Computed values

rev-vdW-DF2 gives the band of the rock of CH3 bonded to N (the highest in wavenumber of 3 such; one mode per cell) at the reacting site before the step SiMe3* → SiMe2* + Me* (earlier: SiMe3(NMe2) dissociates at its bond to NMe2) on Ru(0001) with no preadsorbed species (supercell cross-section 1.0 nm²) (remark: such values missed their lab check in r2SCAN+rVV10) a harmonic wavenumber of 1167 cm-1.
HISS predicts that the (v_C–Al_C) defect complex in C (carbon) (Fd3̄m, cubic) (μ_tot(q = +1) = 0 μB, μ_tot(q = 0) = 1 μB) (remark: such barriers missed their lab check, and real ones can be far lower) has a Marcus capture barrier (hole capture at charge 0) of 0.34 eV.
RPBE//rev-vdW-DF2 predicts that the reaction Co(iPr-amd)2(g) + 2/3 Si3H8(g) → CoSi2(s) + 2 CH3CH(CH3)NCCH2(g) + 2 CH3CN(g) + C2H4(g) + 17/3 H2(g) (iPr-amd: N,N'-diisopropylacetamidinate) (remark: this method missed its lab check, putting depositions too far uphill) has an electronic reaction energy of 3.13 eV, a reaction free energy with each gas at 1 bar (200 °C) of -4.19 eV, a reaction free energy with each gas at 1 bar (300 °C) of -5.47 eV and a reaction free energy with each gas at 1 bar (400 °C) of -6.76 eV.
HISS gives a regular O atom (as a self-trapping site) near the interface of SiO2 on the polar faces of 4H-SiC (0.9 Å into the amorphous SiO2 from interface 1, the Si face, (0001), of 4H-SiC against SiO2, at a site bonded to 2 Si) (remark: one site in one model; shallow levels aren't counted) a stable charge across the gap of 4H-SiC of 0.00 e.
HSE06 predicts that W_Ge in rutile germania (P4₂/mnm, tetragonal) (remark: a further charge may be stable) has a highest stable charge of 2 e and a lowest stable charge of 0.00 e.
HSE06 on r2SCAN geometries predicts that an O atom (neighbours Zn at 1.91 Å (which has 4 O), Zn at 1.92 Å (4 O), Zn at 1.94 Å (3 O); 2.69 Å from the defect) at an O vacancy with one H 3.4 Å away (charge 0; as H on metal; the missing O was bonded to 1 In, 2 Ga and 1 Zn; the metals nearest to the vacant site are In at 1.8 Å, Zn at 2.0 Å, Ga at 2.5 Å, Ga at 3.2 Å and Ga at 3.3 Å) in amorphous In-Ga-Zn-O (In:Ga:Zn = 1:2:1) (remark: not checked against measurements; a learned potential made the glass; this form is never the stable one in HSE06) has an isotropic ¹⁷O hyperfine coupling of -48.4 MHz, a principal ¹⁷O hyperfine value (smallest in size) of -36.9 MHz, a principal ¹⁷O hyperfine value (middle in size) of -37.1 MHz and a principal ¹⁷O hyperfine value (largest in size) of -71.3 MHz.
RPBE//r2SCAN+rVV10 gives the etch step Br2(g) → Br (on 1 Hf and 1 O) + Br (on 1 Hf) (Br2 breaking its Br-Br bond) on bare amorphous HfO2 (1.19 nm² cell) (remark: not checked against measurements; a lower path may exist; one patch of a glass that a learned potential made) an activation barrier (from the start of the path) of 0.27 eV, a transition-state energy (relative to the separated reactants) of 0.29 eV, a reverse barrier of 0.13 eV and an overall barrier (largest rise from any state to a later one) of 0.29 eV.
r2SCAN-D4/SMD//B3LYP-D4 gives the aqueous-phase reaction of F⁻/NH₄⁺ with the low-k OSG model cluster Si(OSiH₃)(OH)₂–CH₃ that breaks the Si–C bond (3 additional explicit water molecules, 1 M preassociated etchant, associative pathway) (remark: this method missed its lab check) a Gibbs energy barrier at 25 °C (largest rise from the reactants or any minimum reached first) of 151.0 kJ/mol and a log10 of the Eyring rate per bond in s⁻¹ (25 °C, 1 mol/L of preassociated etchant) of -13.7.